Crystal	Space group	System	Functional	Remark	Result
HfO$_{2}$	#29	defect pair of C at the O position and Ti at the Hf position, charge +2, at a 3-fold site of O, C1 symmetry, local vibrational mode: the only one	DFT-r2SCAN	its lab check passed, but had no case like this	Δω$_{harm}$ (¹²C→¹³C at defect C) -26.9 cm-1
H/Si(100)-(2×1) (two H per dimer, one on each atom)	-	one impact of a neutral 25 eV Xe atom, incident along the normal, on a line that passes 1.92 Å from Si 1.2 Å below the top and 0.14 Å from Si 2.5 Å below the top, slab at 0 K	PBEsol on r2SCAN geometries	not checked against measurements; not converged with the k-mesh; one trajectory, not a mean	energy of the relaxed slab containing the Xe, plus the ejecta at rest, minus that of the untouched slab and the free projectile 10.65 eV
amorphous indium zinc oxide with an atomic In:Zn ratio of 1:3	-	In atom (bonded to 6 O; 3.89 Å from the defect) at an O vacancy holding one H (charge -1; as H on metal; the missing O was bonded to 1 In and 3 Zn; nearest metals Zn at 1.3 Å, In at 2.0 Å, Zn at 2.1 Å, Zn at 2.3 Å and Zn at 3.1 Å)	LAK on r2SCAN geometries	such values missed their lab check, which had only other elements; a learned potential made the glass; it may ionize in a larger cell; metals trap two of the electrons, and in HSE06 such forms are almost never as stable as charge +1	¹¹⁵In quadrupolar coupling constant C_Q -207 MHz
H_i defect in amorphous Sn-Zn oxide, cation ratio Sn:Zn = 1:2	-	154-atom sample no. 3	HISS + transition-state theory with r2SCAN prefactors	a learned potential made the glass; the activation energy is too high, to judge by measurements on In-Ga-Zn oxides	log10 of the defect diffusivity in cm²/s, charge +1, 100 °C -19.8; log10 of the defect diffusivity in cm²/s, charge +1, 200 °C -15.9; log10 of the defect diffusivity in cm²/s, charge +1, 300 °C -13.3; log10 of the defect diffusivity in cm²/s, charge +1, 400 °C -11.5
gaseous Cu(nacnac)(NCMe)	-	name: (acetonitrile)(N,N'-dimethyl-2,4-pentanediiminato)copper	binary-encounter-Bethe (BEB) theory on Hartree-Fock orbitals with an ωB97M-V threshold	not checked against measurements	electron-impact ionisation rate coefficient for Maxwellian electrons at kT = 2 eV 1.5e-15 m³/s; electron-impact ionisation rate coefficient for Maxwellian electrons at kT = 3 eV 7.4e-15 m³/s; electron-impact ionisation rate coefficient for Maxwellian electrons at kT = 5 eV 3.8e-14 m³/s; electron-impact ionisation rate coefficient for Maxwellian electrons at kT = 10 eV 1.8e-13 m³/s
gas-phase ligand-exchange reaction RuF₅ + Al(C₂H₅)₃ → Ru(C₂H₅)F₄ + Al(C₂H₅)₂F	-	-	ωB97X-D3(BJ)	-	newly formed Ru–C bond distance in product 1 2.05 Å; Ru-C Mayer BO (bond formed, product 1) 0.97; Hirshfeld stockholder charge on the first product's ruthenium atom 0.87 e; d(Al–F) of the new bond in the second product 1.67 Å; Mayer bond index for the Al-F bond formed in the second product 1.06; Al Hirshfeld charge (product 2) 0.63 e
dissociation of adsorbed CH$_{2}$C(O)CHCCH into CH$_{2}$C(O)CHCC* and H* on Al-terminated NiAl(100)	-	-	optB88-vdW//rev-vdW-DF2	not checked against measurements	reaction energy E$_{rxn}$, non-interacting separate adsorbates 0.32 eV
Co(CH3N(CH2)CH2CH2N(CH3)CH3) adsorbed on Al/Co-terminated CoAl(110) precovered with 2.2 I per nm²	-	0.91 nm² cell	RPBE//rev-vdW-DF2	the same calculation in rev-vdW-DF2 missed its lab check on clean surfaces	E$_{form}$ using solid Co and CH$_{4}$, NH$_{3}$ and H$_{2}$ gases as references 8.13 eV; shift in adsorption energy vs. the clean surface (positive if weaker) 0.19 eV
AlN	-	defect pair of Sc at the Al position and a native N interstitial, charge 0, spin 1/2, about Cs symmetry, nucleus: N with 1 N at 1.34 Å, 2 Al at 1.81 to 2.03 Å and 1 Sc at 2.08 Å, part of the defect and with the most spin, mean of 2 alike	r2SCAN on HSE06 geometries	-	quadrupolar coupling constant C$_{Q}$ for nitrogen-14 -4.09 MHz; net unpaired spin inside the atomic Voronoi polyhedron 0.399 electrons
hydroxylated α-Al$_{2}$O$_{3}$(0001) (15.3 bridging OH nm⁻²)	-	reaction O-H* + BF3 → O-BF2* + HF (first ligand exchange), 1.37 nm² cell	rev-vdW-DF2//r2SCAN+rVV10	not checked against measurements	energy change on reactant adsorption (adsorbed minus separated) -1.41 eV; energy of the separated products relative to the separated reactants -0.15 eV; reaction energy ΔE from non-interacting reactants to adsorbed products, desorption not included -0.84 eV; energy cost of releasing the product molecule from the surface into the gas phase 0.69 eV
amorphous In-Ga-Zn oxide (In:Ga:Zn = 1:4:1)	-	O atom (bonded to 3 Ga and 1 Zn; 2.90 Å from the defect) at interstitial H (charge -1; as a hydroxyl; nearest metals Ga at 2.4 Å, Ga at 2.5 Å, Ga at 2.6 Å, Ga at 3.0 Å and In at 3.1 Å)	LAK on r2SCAN geometries	such values missed their lab check; a learned potential made the glass; metals trap two of the electrons, and in HSE06 such forms are almost never as stable as charge +1	C_Q(¹⁷O) 3.61 MHz
amorphous indium gallium oxide with an atomic In:Ga ratio of 2:1	-	In atom (with a share of the trapped electrons; neighbours O at 2.12, 2.21 and 2.28 Å; nearest metal In at 3.28 Å; 3.05 Å from the defect) at an O vacancy holding one H (charge -1; as H on metal; the missing O was bonded to 2 In and 1 Ga; nearest metals Ga at 1.9 Å, In at 2.2 Å, In at 2.3 Å, In at 3.0 Å and In at 3.6 Å)	LAK on r2SCAN geometries	such values missed their lab check, which had only other elements; a learned potential made the glass; it may ionize in a larger cell; metals trap two of the electrons, and in HSE06 such forms are almost never as stable as charge +1; includes a lasting rearrangement of the glass	¹¹⁵In quadrupolar coupling constant C_Q -295 MHz; asymmetry parameter of the nuclear quadrupole interaction 0.79
glassy Ga$_{2}$O$_{3}$	-	Ga atom (bonded to 5 O at 1.89 to 1.96 Å), defect-free, quenched sample 5	DFT-r2SCAN	such values missed their lab check; a learned potential made the glass	⁷¹Ga quadrupole coupling C_Q (eQV_zz/h) 20.8 MHz; asymmetry parameter of the nuclear quadrupole interaction 0.64
amorphous indium zinc oxide with an atomic In:Zn ratio of 1:5	-	Zn atom (bonded to 4 O; 3.88 Å from the defect) at an O vacancy holding two H (charge 0; as two H on metals; the missing O was bonded to 4 Zn; nearest metals Zn at 1.9 Å, Zn at 1.9 Å, Zn at 2.3 Å, Zn at 2.4 Å and Zn at 3.1 Å)	DFT-r2SCAN	such values missed their lab check; a learned potential made the glass	zinc-67 quadrupolar coupling C_Q 13.7 MHz; asymmetry parameter of the nuclear quadrupole interaction 0.61
2D MoS$_{2}$ (one layer) with added H at 8.6 nm⁻²	-	recoil ejection of H2S from the surface, kick along the outward normal to the group H2S as a whole, which has 1 S-Mo bond to the surface and whose S lies 0.66 Å below the highest atom, 1.40 nm² cell at 0 K	DFT-r2SCAN	on a coarse k-mesh that may miss the band edges	calculated electronic band gap of the surface slab before the recoil impulse 0.41 eV
oxidation by aqueous H$_{2}$SO$_{5}$ of the Si–Si bond in silicon modeled as a SiF$_{3}$–SiH$_{3}$ cluster	-	3 further explicit waters, etchant at 1 mol/L, its parts already together, multistep oxidation	ωB97M-V/C-PCM//B3LYP-D4	this method missed its lab check	Gibbs free energy of the reactant complex relative to the separated reactants at 25 °C 27.6 kJ mol⁻¹; Gibbs free energy of the intermediate (adduct) relative to the separated reactants at 25 °C 82.5 kJ mol⁻¹; free energy of the second transition state (Si–O bond forming, Si–Si and O–O bonds breaking, hydrogen transfer) with respect to the isolated reactants at 25 °C 88.7 kJ mol⁻¹; G(product complex) − G(separated reactants) at 25 °C -512.6 kJ mol⁻¹